Calculated properties

Within r²SCAN, a Nb_{Ga} center in zinc-blende gallium phosphide (net spin 2 μB at charge 0 and 1 μB at charge -1) (remark: the spin is unsure; such barriers missed their lab check, and real ones can be far lower) is found to have a classical capture barrier from the configuration-coordinate curves (electron capture at charge 0) of 0.01 eV and a Marcus capture barrier (electron capture at charge 0) of 0.01 eV.
Within rev-vdW-DF2, an ordered monolayer of the carboxylic acid C11H5F17O2 (R-COOH → RCOO* + ½ H2, R = 1H,1H,2H,2H-perfluorodecyl) on bare (110) surface of NiAl (remark: not checked against measurements; a small difference, which magnifies errors) is found to have a reaction energy per added molecule (on going from 2.47 to 2.89 per nm², negative if favourable) of -2.4 eV and a reaction energy per added molecule (on going from 2.89 to 3.46 per nm², negative if favourable) of -2.2 eV.
Within HSE06, the (Ta_{Hf}–Al_{Hf}) defect complex in orthorhombic hafnium oxide (space group Pca2_1, orthorhombic) (charge +1, spin 1/2, about C1 symmetry, nucleus: O with 1 Al at 1.95 Å and 2 Hf at 2.33 to 2.46 Å, with the most spin) (remark: the electron may be partly the host's own) is found to have a net p spin on the atom (in its PAW sphere) of 0.643 electrons.
An O atom (bonded to 2 In and 2 Zn; 3.40 Å from the defect) at an O vacancy with one H 3.5 Å away (charge -1; as H on metal; the missing O was bonded to 1 In and 3 Zn; the metals nearest to the vacant site are In at 1.6 Å, Zn at 1.9 Å, Zn at 2.6 Å, Zn at 2.6 Å and Zn at 3.0 Å) in a-In-Zn-O (cation ratio In:Zn = 1:5) was studied in r²SCAN (remark: not checked against measurements; a learned potential made the glass; metals trap two of the electrons, and in HSE06 such forms are almost never as stable as charge +1; includes a lasting rearrangement of the glass; without the cell's charged background, about 0.2 eV higher per unit of positive charge; with the core hole its sign may differ), where its initial-state O 1s binding-energy shift (relative to its element's mean in the defect-free film) equals 0.12 eV and its initial-state O 1s binding-energy shift (relative to the same atom without the defect) equals 0.11 eV.
A Vac_{O} center in tetragonal zirconium silicate (space group I4_1/amd, tetragonal) (charge +1, spin 1/2, about Cs symmetry, nucleus: O with 1 Si at 1.63 Å and 2 Zr at 2.16 to 2.23 Å, 3.51 Å from the atom with the most spin, mean of 2 alike) was studied in PBEsol on HSE06 geometries (remark: this charge is never the stable one), where its isotropic ¹⁷O hyperfine coupling a equals -4.16 MHz, its axial ¹⁷O hyperfine coupling b (A∥ = a + 2b) equals -2.41 MHz, its quadrupole coupling eQVzz/h of ¹⁷O equals -2.21 MHz and its net spin on the atom (in its Voronoi cell) equals 0.026 electrons.
A surface W atom (bonded to 10 W, and to 2 C and W of the adsorbate; 0.1 Å above the adsorbate-free surface's top heavy atom) beside intact adsorbed W(CO)6 on clean (110) surface of tungsten (coverage 0.88 per nm²) was studied in RPBE ΔSCF on r2SCAN+rVV10 geometries (remark: its lab check passed, but had no case like this; partly dissociated, with a bond stretched by over 18%; at best metastable, as a reacted form is lower), where its core-level W 4f7/2 binding energy (from the Fermi level, calibrated to one measured line) equals 31.44 eV and its core-level W 4f7/2 binding-energy shift (relative to the substrate's own line) equals 0.05 eV.
A freestanding 1.47 nm (0001) film of trigonal ditantalum nitride (space group P-3m1, trigonal) (9 atomic layers, both faces Ta-terminated and cut 1.26 Å above the next N layer, 300 K, current along [1-100]) was studied in PBEsol + non-self-consistent spin-orbit coupling on rescaled r2SCAN geometries (remark: not checked against measurements), where its ballistic conductance per width (Fermi level shifted by -0.2 eV) equals 11.5 G₀/nm, its ballistic conductance per width (Fermi level shifted by -0.1 eV) equals 10.6 G₀/nm, its ballistic conductance per width (Fermi level shifted by +0.1 eV) equals 8.37 G₀/nm and its ballistic conductance per width (Fermi level shifted by +0.2 eV) equals 9.92 G₀/nm.
Within LAK on r2SCAN geometries, an O atom (bonded to 2 In and 1 Ga at 1.85 to 2.25 Å) in amorphous oxide with a metal composition of In:Ga:Zn = 3:2:1 (defect-free, quenched sample 8) (remark: such values missed their lab check; a learned potential made the glass) is found to have a quadrupole coupling C_Q of ¹⁷O of 4.79 MHz.
Pt migration by the interstitial mechanism in Ni2Si (space group Pnma) (axes b < a < c) was studied in r²SCAN, where its Bader charge of Pt (at the transition state) equals -1.58 e, its magnetic moment of Pt (at the transition state) equals 0 μB, its relaxation volume (at the transition state) equals 28.2 Å³, its shortest Pt-Si distance (at the transition state) equals 2.19 Å and its shortest Pt-Ni distance (at the transition state) equals 2.26 Å.
Within r2SCAN+rVV10, a Cl atom (bonded to 3 Pt of the surface) of the adsorbed product of the step BCl3 → BCl2* + Cl* on clean (111) surface of platinum (coverage 0.94 per nm²) (remark: the program warned about the relaxation's electronic state; the product may have lower forms) is found to have a shortest bond length Cl-Pt (to the surface) of 2.46 Å, a longest bond length Cl-Pt (to the surface) of 2.47 Å and a height above the adsorbate-free surface's top heavy atom of 1.8 Å.
An O atom (neighbours Ga at 1.99 Å (which has 5 O), Ga at 2.01 Å (6 O), In at 2.17 Å (5 O), In at 2.49 Å (6 O); 2.28 Å from the defect) at an O vacancy with one H 2.3 Å away (charge 0; as H on metal; the missing O was bonded to 2 In and 1 Ga; the metals nearest to the vacant site are Ga at 1.6 Å, In at 1.9 Å, In at 3.3 Å, In at 3.4 Å and Ga at 3.6 Å) in amorphous oxide with a metal composition of In:Ga:Zn = 2:3:1 was studied in LAK on r2SCAN geometries (remark: not checked against measurements; a learned potential made the glass; this form is never the stable one in HSE06), where its isotropic ¹⁷O hyperfine coupling equals -56.0 MHz, its principal ¹⁷O hyperfine value (smallest in size) equals -41.9 MHz, its principal ¹⁷O hyperfine value (middle in size) equals -42.5 MHz and its principal ¹⁷O hyperfine value (largest in size) equals -83.6 MHz.
Co randomly substituted for Cu in cubic copper (space group Fm-3m, cubic) (12.0 per 100 lattice sites, begun with parallel moments, atoms at rest, averaged over directions, two spin channels in parallel) was studied in r2SCAN + Kubo-Greenwood on PBEsol geometries (remark: over 15% unsure, as the sampled cells differ; spin mixing could raise it severalfold; functionals differ widely on it; from only two cells; this functional tends to overestimate metals' moments), where its residual resistivity equals 1.7 μΩ cm and its residual resistivity per defect concentration equals 0.14 μΩ cm per % of sites.
a Ga dangling bond (backed by three As) near the interface of HfO2 on GaAs(110) (1.0 Å into the GaAs from interface 2, the lower (110) face of GaAs against HfO2, total charge 0, reaction: Ga• + H2O → Ga-OH + H) was studied in HSE06 + transition-state theory with a kT/h prefactor (remark: one path at one site in one model; the dangling bond's spin starts on another atom; the released atom ends up bonded, not free; the reactants have a lower arrangement; not checked against measurements), where its log10 of the zero-point-corrected forward rate per second (at 125 °C) equals 8.9 and its log10 of the zero-point-corrected forward rate per second (at 400 °C) equals 10.8.
Within r2SCAN with HSE06 band edges, Ge on Mg's site in MgZn7Se8 (space group F-43m) (an ordered alloy, with the pure elements as reservoirs) (remark: not checked against measurements) is found to have a formation energy with Fermi level in mid gap of 3.44 eV and a most stable charge with Fermi level in mid gap of 1 e.
The etch step (*Si)2(*SiCl)SiCl + FNO(g) → (*Si)(*SiCl)SiClF + *Si(NO) (FNO breaking the Si-Si back bond) on Si(100)-(2×1), with one Cl on each dimer atom (1.18 nm² cell) was studied in rev-vdW-DF2//r2SCAN+rVV10 (remark: not checked against measurements; other bonds change too), where its reaction energy (from the separated reactants to the product) equals -5.10 eV.
Within ωB97M-V/SMD//B3LYP-D4 with no outer waters, [Pb(C6H6O7)(H2O)5] (solvent: water) (distorted pentagonal pyramidal, singlet, ligand bound by 1 carboxyl O, protonated at alcohol O and carboxyl O; ligand, in any protonation state: citrate) is found to have a HOMO energy of -10.052 eV, a LUMO energy (may be a diffuse state) of 0.625 eV, a continuum solvation energy of -244.7 kJ/mol and a dipole moment of 25.10 D.
Within PBEsol, polar orthorhombic (Pca21) HfO2 with Y on 6.25% of the cation sites and Nb on 6.25% of the cation sites (clamped to the polar phase's (001) plane at +2% biaxial strain, in its own lowest orientation, one quasi-random Hf28Y2Nb2O64 cell) (remark: not checked against measurements) is found to have an energy relative to the polar Pca21 film of -11.2 meV per formula unit.
a shorted capacitor of wurtzite Al0.67Sc0.33N (0001) on Pt(111) and under Ti(0001) (8 cation planes thick, ordered alloy with zigzag chains of the rarer cation, fcc Pt and hcp Ti strained to fit the film, single domain, polarized toward the top interface) was studied in r2SCAN+rVV10 (remark: the same calculation in HSE06 missed its lab check; an electrode reconstructed; an interface reacted), where its electron barrier (interface that the polarization points away from) equals 1.50 eV, its electron barrier (interface that the polarization points toward) equals 0.88 eV, its hole barrier (interface that the polarization points away from) equals 1.47 eV and its hole barrier (interface that the polarization points toward) equals 2.10 eV.
Within r2SCAN+rVV10//rev-vdW-DF2, N2H4 adsorbed on Ru(10-15) precovered with 2.4 Me-amd per nm² (1.69 nm² cell, Me-amd: N,N'-dimethylacetamidinate) (remark: the same calculation in rev-vdW-DF2 missed its lab check on clean surfaces) is found to have an adsorption energy (negative if bound) of -1.61 eV.
Within PBEsol (partly with r2SCAN force constants) + T-matrix and Boltzmann transport, a Pb_{Si} center in beta-silicon nitride (neutral, 1e20 defects/cm³) (remark: the same calculation in r2SCAN missed its lab check; this method makes the pure crystal's conductivity far too high) is found to have a mean phonon-defect scattering rate from the force-constant change alone (2 THz) of 1.3 ns⁻¹, a mean phonon-defect scattering rate from the force-constant change alone (3 THz) of 14 ns⁻¹, a mean phonon-defect scattering rate from the force-constant change alone (4 THz) of 31 ns⁻¹, a mean phonon-defect scattering rate from the force-constant change alone (6 THz) of 200 ns⁻¹, a mean phonon-defect scattering rate from the force-constant change alone (8 THz) of 160 ns⁻¹ and a mean phonon-defect scattering rate from the force-constant change alone (12 THz) of 100 ns⁻¹.
gaseous Ti(SiH3)Cl3 (name: trichloro(silyl)titanium) was studied in binary-encounter-Bethe (BEB) theory on G0W0 levels//ωB97X-D3(BJ) (remark: not checked against measurements), where its electron-impact ionization rate coefficient (Maxwellian electrons, kT = 2 eV) equals 3.5e-16 m³/s, its electron-impact ionization rate coefficient (Maxwellian electrons, kT = 3 eV) equals 3.4e-15 m³/s, its electron-impact ionization rate coefficient (Maxwellian electrons, kT = 5 eV) equals 2.5e-14 m³/s and its electron-impact ionization rate coefficient (Maxwellian electrons, kT = 10 eV) equals 1.3e-13 m³/s.
gaseous BMe(AsH3) (name: (arsine)(methyl)boron) was studied in binary-encounter-Bethe (BEB) theory on Hartree-Fock orbitals with an ωB97M-V threshold (remark: this method missed its lab check; a ground state's spin is unsure), where its peak total electron-impact ionization cross section equals 10.9 Å².
The (H_{i}–Ga_{Mg}) defect complex in rock-salt magnesium oxide (charge +1, spin 1/2, about C4v symmetry, nucleus: Mg with 6 O at 2.08 to 2.12 Å, 4.46 Å from the atom with the most spin, mean of 4 alike) was studied in DD-PBE0 on HSE06 geometries (remark: this charge is never the stable one), where its quadrupole coupling eQVzz/h of ²⁵Mg equals -1.06 MHz and its net spin on the atom (in its Voronoi cell) equals 0.006 electrons.
Within r²SCAN, Mg-on-In substitutional defect near the amorphous HfO2/amorphous In3GaZn2O8 heterointerface (1.1 Å into the amorphous In3GaZn2O8 from interface 2, at a site bonded to 6 O) (remark: one site in one model; shallow levels aren't counted) is found to have a stable charge with the Fermi level at the VBM of amorphous In3GaZn2O8 of 1 e and a stable charge with the Fermi level at the CBM of amorphous In3GaZn2O8 of -1 e.
the reaction CO* → C* + O* on Si-terminated NbSi2(10-12) precovered with 11.7 O per nm² (1.53 nm² cell) was studied in optB88-vdW//rev-vdW-DF2 (remark: the same calculation in rev-vdW-DF2 missed its lab check on clean surfaces' barriers; the layer has a lower arrangement that the search missed; the surface itself rearranges; may include a further rebuilding of the surface; any barrier to entering the layer is left out), where its energy of the transition state relative to the gas-phase reactant equals -0.95 eV.
An O atom (bonded to 4 In; 3.98 Å from the defect) at an O vacancy with one H 3.6 Å away (charge -1; as H on metal; the missing O was bonded to 3 In and 1 Ga; the metals nearest to the vacant site are Ga at 1.3 Å, In at 1.7 Å, In at 2.6 Å, In at 2.6 Å and In at 3.7 Å) in amorphous In-Ga oxide (In:Ga = 3:1) was studied in r²SCAN (remark: such values missed their lab check; a learned potential made the glass; metals trap two of the electrons, and in HSE06 such forms are almost never as stable as charge +1), where its quadrupole coupling C_Q of ¹⁷O equals 1.63 MHz and its field-gradient asymmetry η equals 0.89.
The (B_{Si}–B_{C}) defect complex in 3C-silicon carbide (space group F-43m, cubic) (3C polytype, charge +1, spin 1/2, about Cs symmetry, nucleus: C with 4 Si at 1.87 to 1.89 Å, 3.1 Å from the atom with the most spin, mean of 2 alike) was studied in r2SCAN on HSE06 geometries (remark: probably depends on the cell's size; in a test radical the isotropic part was over 25% off the all-electron value), where its isotropic ¹³C hyperfine coupling a equals 3.35 MHz and its axial ¹³C hyperfine coupling b (A∥ = a + 2b) equals 2.49 MHz.
Within r2SCAN+rVV10, the Mo/o-Hf0.5Zr0.5O2/Mo stack in short circuit ((001)-oriented Pca2_1 film, (110)-oriented metal) (8 cation planes thick, ordered alloy, bcc Mo strained to fit the film, abrupt single-domain model, polarization counted from cubic fluorite, polarized from bottom to top, with one O vacancy between cation planes 7 and 8 from the bottom, on a site that is threefold in the bulk, one per 79 Å², neutral cell, planes counted from the interface that the polarization points away from) (remark: not checked against measurements) is found to have a mean cation Bader charge in cation plane 7 of 2.57 e and a mean cation Bader charge in cation plane 8 of 2.15 e.
Within HSE06, the (Sn_{C}–Be_{C}) defect complex in diamond (carbon) (in its lowest form at each charge) is found to have a change in formation energy at a hydrostatic volume change of -1.5% (charge +1, Fermi level at the valence band top) of 680 meV, a change in formation energy at a hydrostatic volume change of +1.5% (charge +1, Fermi level at the valence band top) of -665 meV, a change in formation energy at -2% biaxial strain in the (001) plane in the most favourable orientation (charge +1, Fermi level at the valence band top) of 1652 meV, a change in formation energy at +2% biaxial strain in the (001) plane in the most favourable orientation (charge +1, Fermi level at the valence band top) of -1378 meV, a change in formation energy at -1% strain under uniaxial stress along [110] in the most favourable orientation (charge +1, Fermi level at the valence band top) of 316 meV and a change in formation energy at +1% strain under uniaxial stress along [110] in the most favourable orientation (charge +1, Fermi level at the valence band top) of -477 meV.
the vapor-phase conversion of AlH(CH3)Cl and SiH4 into AlH2Cl and SiH3CH3 by exchange of ligands was studied in r2SCAN-D4//ωB97X-D3(BJ) (remark: not checked against measurements), where its reaction enthalpy at 298 K equals 10.5 kJ/mol.
Ge–O rupture in Ge(GeH3)2(OH)–OGeH3 by OH⁻ in aqueous medium (cluster model, native GeOx) (3 further explicit waters, etchant at 1 mol/L, associative path) was studied in ωB97M-V/SMD//B3LYP-D4 (remark: this method missed its lab check), where its gas-phase electronic part of the Gibbs energy barrier at 25 °C equals -93.7 kJ/mol, its continuum solvation part of the Gibbs energy barrier at 25 °C equals 66.9 kJ/mol, its zero-point part of the Gibbs energy barrier at 25 °C equals 5.7 kJ/mol, its thermal enthalpy part of the Gibbs energy barrier at 25 °C equals -3.7 kJ/mol and its entropic (-TΔS) part of the Gibbs energy barrier at 25 °C equals 64.3 kJ/mol.
Within ωB97M-V//ωB97X-D3(BJ), the vapor-phase conversion of WBr5 and SiH(CH3)3 into WHBr4 and SiBr(CH3)3 by exchange of ligands (remark: not checked against measurements; strong spin-orbit coupling is left out) is found to have an activation enthalpy at 298 K (from separated reactants, doublet path) of 12.0 kJ/mol.